First-principles data

r²SCAN, against HSE06's band edges run on Be2GeSiN4 in I-4, As on Si's site finished: defect's donor level, below the conduction-band bottom = 0.75 eV, defect's deepest level, from the nearer band edge = 0.75 eV
r²SCAN, against HSE06's band edges run on rhombohedral BiAlO3 in R3c, Al interstitial finished: defect's donor level, below the conduction-band bottom = 0.26 eV, defect's acceptor level, above the valence-band top = 3.88 eV, defect's deepest level, from the nearer band edge = 0.79 eV
r²SCAN, against HSE06's band edges run on Bi12SnO20 in I23, Ag in an interstitial position finished: defect's donor level, below the conduction-band bottom = 0.75 eV, defect's acceptor level, above the valence-band top = 2.76 eV, defect's deepest level, from the nearer band edge = 0.75 eV
r²SCAN, against HSE06's band edges run on Mg7Al22O40 in Cm, Br in an interstitial position finished: defect's donor level, below the conduction-band bottom = 3.16 eV, defect's acceptor level, above the valence-band top = 2.72 eV, defect's deepest level, from the nearer band edge = 2.72 eV
r²SCAN+rVV10, against HSE06's band edges run on Ge4SeS3 in P-1, S-site Si finished: defect's donor level, below the conduction-band bottom = 1.35 eV
a hydrogen-like model (on r²SCAN+rVV10's band mass) run on Hg2CdTe3 in Cc, Br in an interstitial position (remark: a hydrogen-like estimate) finished: defect's donor level, below the conduction-band bottom = 0.00 eV, defect's deepest level, from the nearer band edge = 0.00 eV
r²SCAN, against HSE06's band edges run on B4C in Cm, Fe in an interstitial position finished: defect's donor level, below the conduction-band bottom = 1.96 eV, defect's acceptor level, above the valence-band top = 2.83 eV, defect's deepest level, from the nearer band edge = 1.84 eV
r²SCAN+rVV10, against HSE06's band edges run on NbSe2Cl2 in P-1, Nb-site Mo finished: defect's donor level, below the conduction-band bottom = 1.33 eV, defect's acceptor level, above the valence-band top = 1.73 eV, defect's deepest level, from the nearer band edge = 0.54 eV
r²SCAN, against HSE06's band edges run on Pb2ZrTiO6 in I4mm, Ti-site Sb finished: defect's donor level, below the conduction-band bottom = 0.34 eV, defect's acceptor level, above the valence-band top = 3.06 eV, defect's deepest level, from the nearer band edge = 0.34 eV
r²SCAN, against HSE06's band edges run on Lu2CdO4 in Fd-3m, O vacancy finished: defect's donor level, below the conduction-band bottom = 1.24 eV, defect's deepest level, from the nearer band edge = 1.37 eV
r²SCAN, against HSE06's band edges run on Ga4SnO8 in C2/m, interstitial Si finished: defect's donor level, below the conduction-band bottom = 0.30 eV, defect's deepest level, from the nearer band edge = 1.67 eV
r²SCAN+rVV10, against HSE06's band edges run on MgBeSn2As4 in I-4, F in an interstitial position finished: defect's donor level, below the conduction-band bottom = 1.12 eV, defect's acceptor level, above the valence-band top = 0.15 eV, defect's deepest level, from the nearer band edge = 0.15 eV
r²SCAN, against HSE06's band edges run on Cd2SnSiP4 in I-4, Rh on Sn's site finished: defect's donor level, below the conduction-band bottom = 1.18 eV, defect's acceptor level, above the valence-band top = 1.16 eV, defect's deepest level, from the nearer band edge = 0.80 eV
r²SCAN, against HSE06's band edges run on ScAl3N4 in Cm, P in an interstitial position finished: defect's donor level, below the conduction-band bottom = 2.72 eV, defect's acceptor level, above the valence-band top = 2.85 eV, defect's deepest level, from the nearer band edge = 2.31 eV
r²SCAN, against HSE06's band edges run on Sr2Ti3O8 in C2/m, Ti-site Ni finished: defect's donor level, below the conduction-band bottom = 3.62 eV, defect's acceptor level, above the valence-band top = 2.46 eV, defect's deepest level, from the nearer band edge = 2.04 eV
a hydrogen-like model (on r²SCAN's band mass) run on Ba3Y2O6 in I4/mmm, interstitial K (remark: a hydrogen-like estimate) finished: defect's donor level, below the conduction-band bottom = 0.01 eV, defect's deepest level, from the nearer band edge = 0.01 eV